Calculated properties

At the HSE06 hybrid DFT level, a thin (101)-oriented layer of Sc₃PdGa₂ (~9 Å thick ({310} of the parent cubic lattice), outermost Ga replaced by Pb) shows an average DOS within approximately ±0.2 eV of the Fermi level of 0.491 states/eV per atom. According to DFT (PBEsol), a sheet of NiNb2S4Se2 in C2/m (2 layers) has a work function of 5.40 eV. At the r2SCAN+SOC level, a neutral H interstitial in Zr5SnSb2 in C2/c (32-atom cell, from the pure elements) (remark: doubtful: it includes the strain energy of another functional's geometry) shows a formation energy of -0.07 eV. According to r2SCAN+rVV10, neutral palladium on the nickel site (Pd_Ni) in ScPdNi₄ in #216 (24-atom supercell) has an average DOS within approximately ±0.4 eV of the Fermi level of 1.095 states/eV per atom. According to DFT (PBEsol), the (1 0 0) face of OsSbTe in #14 (thickness t = 12.1 Å) has an E_surf of 1.17 J/m2. According to DFT (PBEsol), the neutral oxygen interstitial (Oᵢ) in ordered Ta₀.₅Nb₁.₅Co₃Cu in #8 (36-atom supercell) has an average DOS within approximately ±0.4 eV of the Fermi level of 1.148 states/eV per atom. According to TASK, Ge substituting for V (site 1 of 2) in BaV2O6 in C222 (1 in 6) has a net μ_spin per cell of 1 Bohr magnetons and a maximum spin magnetic moment on a single atom of 0.450 Bohr magnetons. At the HSEsol level, neutral ruthenium on the niobium site (Ru_Nb) in Y₃NbRu₄ in #123 (32-atom supercell) shows an average DOS within approximately ±0.4 eV of the Fermi level of 0.436 states/eV per atom. At the r2SCAN meta-GGA level, the (112̄0) face of Co₃NiCu₂ in #187 (thickness t = 3.7 Å) shows an average nearest-neighbor distance ⟨d_NN⟩ of 2.344 Å, a distance between the top and bottom atomic planes of the slab of 2.415 Å and a min. internuclear distance of 2.238 Å. At the PBEsol+DMFT level, RhCo2Ni in P4mm shows a maximum long-time d-shell magnetic moment in the paramagnetic phase of 1.062 Bohr magnetons, a max. instantaneous d moment of 1.708 Bohr magnetons and a quasiparticle mass renormalization of 2.417. At the PBEsol+SOC level, Fe₂Se₂S in #5 shows an average DOS within approximately ±0.4 eV of the Fermi level of 0.816 states/eV per atom and a mixing energy relative to Fe₂Se₃ and Fe₂S₃ in the R3̄c structure of 14.02 meV/atom. At the MACE-MPA-0 (machine-learned potential) level, CsRb₂TaS₂Se₂ in #42 shows a bulk modulus K of 15 GPa. According to GAM, the (1 0 0) face of PtCu₃ in #139 (thickness t = 9.3 Å) has a work function of 4.63 eV. At the HSE06 hybrid DFT level, the (1 1 0) face of Ni₂AgCuIn₈ in #89 (thickness t = 9.3 Å) shows a calculated E_gap of 0.00 eV. At the HSE06 hybrid DFT level, a thin (010)-oriented layer of barium magnesium tetrafluoride (~7 Å thick) shows a calculated E_gap of 8.70 eV. According to HSE06 hybrid DFT, In₂Al₅P₄Sb₃ in #8 (remark: doubtful: it includes the strain energy of another functional's geometry) has a formation energy of -0.40 eV atom⁻¹.